Simulation summary

| Compound | Symmetry | Case | Method | Formation energy per atom [eV/atom] |
|---|---|---|---|---|
| Ca<sub>2</sub>O<sub>13</sub>Sr<sub>3</sub>V<sub>3</sub> | No. 2 | - | r²SCAN+U | -2.99 |
| MgN<sub>2</sub>W | No. 160 | - | r²SCAN+rVV10 | -1.10 |
| As<sub>3</sub>Ba<sub>2</sub>Pa | No. 12 | - | r²SCAN+rVV10 | -1.38 |
| Sc7SiS5 | Cmcm | - | r2SCAN | -1.78 |
| Cd2PCl | I-42d | - | HSE06+D3 | -0.47 |
| Ta | Pmma | - | r2SCAN | 0.04 |
| LaNb<sub>7</sub>O<sub>12</sub> | No. 14 | - | r2SCAN | -2.80 |
| AsGa<sub>38</sub>N<sub>37</sub> | No. 143 | - | r2SCAN | -0.61 |
| GeTe<sub>2</sub> | No. 14 | - | r²SCAN+D4 | -0.03 |
| AlGaMo | No. 141 | - | r2SCAN | -0.26 |
| Mg<sub>8</sub>Ni<sub>5</sub>O<sub>16</sub> | No. 47 | - | HSE06 | -2.03 |
| Ir7Pd3 | P-6m2 | no spin | r2SCAN | 0.03 |
| BCo<sub>3</sub> | No. 82 | - | r2SCAN | -0.10 |
| PdS2O7 | Cmcm | - | r²SCAN+rVV10 | -1.12 |
| B<sub>48</sub>BaMg<sub>27</sub> | No. 189 | - | PBEsol | -0.11 |
| AlIr<sub>2</sub>Mg | No. 225 | - | r2SCAN | -0.76 |
| Ir<sub>2</sub>Ni<sub>15</sub>OsZn<sub>2</sub> | No. 166 | - | r2SCAN | -0.02 |
| Mg3V2O8 | Cmce | - | r²SCAN+rVV10 | -2.88 |
| Cl<sub>2</sub>H<sub>6</sub>Li<sub>3</sub>O<sub>6</sub>Sb | No. 166 | - | r2SCAN | -1.49 |
| chalcopyrite As<sub>2</sub>BeSn | - | - | r2SCAN | -0.25 |
| AgFHgO | No. 63 | - | r²SCAN+rVV10 | -0.79 |
| CuFeMo<sub>2</sub>O<sub>8</sub> | No. 15 | - | HSE06 | -1.69 |
| InLu<sub>3</sub>Na<sub>4</sub>P<sub>8</sub>S<sub>24</sub> | No. 146 | - | r²SCAN+rVV10 | -0.94 |
| Au<sub>4</sub>CuRb | No. 65 | - | r2SCAN | -0.17 |